Task: estimate the PBEsol on HSE06 geometries result for the Mg-C pair (Mg_{Al}–C_{Al}) in corundum (Al2O3) (q = +3, S = 3/2, approximately C1 symmetry) (remark: the ground state is unsure).
Answer: spin population summed over all Al atoms -0.03 electrons, spin population summed over all C atoms 0.01 electrons, spin population summed over all Mg atoms 0.00 electrons and spin population summed over all O atoms 3.02 electrons

Task: estimate the PBEsol on HSE06 geometries result for the Zr-Mg pair (Zr_{Al}–Mg_{Al}) in AlN (q = +1, S = 1/2, approximate Cs symmetry).
Answer: spin population summed over all Al atoms 0.01 electrons, spin population summed over all Mg atoms 0.02 electrons, spin population summed over all N atoms 0.96 electrons and spin population summed over all Zr atoms 0.00 electrons